crystal  case  method  remark  C_Q (e²qQ/h) of ¹⁷O [MHz]
a-InGaZnO₄ at a low density of 4.75 g/cm³  O atom (bonded to 3 In; 3.42 Å from the defect) at an O vacancy holding two H (charge +2; as one H on metal and a hydroxyl; the missing O was bonded to 2 In and 1 Zn; nearest metals In at 2.0 Å, Zn at 2.5 Å, Zn at 2.8 Å, Zn at 3.7 Å and Ga at 4.0 Å)  LAK on r²SCAN geometries  such values missed their lab check; a learned potential made the glass; includes a lasting rearrangement of the glass  4.92